Calculated properties

PBE+U predicts that Ag₂CoGeO₄ (Pc) has a ΔE_f of -1.23 eV/atom.